Simulation summary

clean (111) surface of platinum, surface Pt atom (bonded to 9 Pt, and to 2 C of the adsorbate; 0.1 Å above the adsorbate-free surface's top heavy atom; one of 2 alike) beside intact adsorbed aniline, coverage 0.94 per nm² by r²SCAN ΔSCF on r²SCAN+rVV10 geometries (remark: its lab check passed, but had no case like this) → BE(Pt 4f7/2) relative to the Fermi edge with single-line experimental calibration 71.54 eV, ΔEB(Pt 4f7/2) relative to the substrate line 0.48 eV, Pt 4f7/2 XPS shift due to initial-state effects, measured from the substrate's own peak 0.18 eV, final-state component of the Pt 4f7/2 CLS (referenced to the substrate line) 0.30 eV